First-principles data

formula  symmetry  case  functional  remark  result
ordered Sc0.5Ga0.5N  R3m  -  PET-OMat-S (machine-learned potential)  -  lowest zone-center optical phonon frequency (negative if imaginary) 81.76 cm-1
NaAuZn2Sn  I4mm  on the lattice of SrAuZn2Sn  r2SCAN  -  lowest zone-center optical phonon frequency (negative if imaginary) 22.53 cm-1
RbNaZnO2  I4mm  -  PBEsol  -  lowest zone-center optical phonon frequency (negative if imaginary) -103.0 cm-1
In2Si2S3O3  P1  -1% uniaxial strain along [001]  PET-MAD-S 1.6 (machine-learned potential)  -  lowest zone-center optical phonon frequency (negative if imaginary) 61.56 cm-1
AlZnSn  P63mc  -  PBEsol  -  lowest zone-center optical phonon frequency (negative if imaginary) 34.16 cm-1; phonon resistivity ρph perpendicular to c at T = 300 K 18.27 micro-ohm cm; e-ph resistivity at 300 K (I ∥ c) 20.75 micro-ohm cm; electron-phonon coupling parameter 0.808; electron mean free path (EMFP) at 300 K 6.298 nm
Li3AsSe3S  Cm  at the lattice parameters of Li3SbSe3S  PET-MAD-S 1.6 (machine-learned potential)  -  lowest zone-center optical phonon frequency (negative if imaginary) 64.05 cm-1
Ag2GeS3  Cc  -  r2SCAN  -  lowest zone-center optical phonon frequency (negative if imaginary) 19.80 cm-1
AuZn  P-6m2  -  rev-vdW-DF2  -  lowest zone-center optical phonon frequency (negative if imaginary) 150.8 cm-1
Ag5Pd  P-62m  -  r2SCAN  -  lowest zone-center optical phonon frequency (negative if imaginary) 69.52 cm-1
MgAs2  P21/m  -  MACE-MPA-0 (machine-learned potential)  -  lowest zone-center optical phonon frequency (negative if imaginary) 42.03 cm-1
GaMn2Si  P4/mmm  -  r2SCAN  doubtful  lowest zone-center optical phonon frequency (negative if imaginary) 134.6 cm-1
AgPdN2  R-3m  -  HSE06  -  lowest zone-center optical phonon frequency (negative if imaginary) 105.0 cm-1